Computed values

[r2SCAN+rVV10//rev-vdW-DF2] SiHBr₃ on Si-terminated NbSi₂(101̄2) (remark: the same calculation in rev-vdW-DF2 missed its lab check; some starts fell apart, so it may be short-lived): chemisorption or physisorption energy (negative if bound) = -0.46 eV, E_form (ref. HBr(g), SiH₄(g), H₂(g)) = -2.87 eV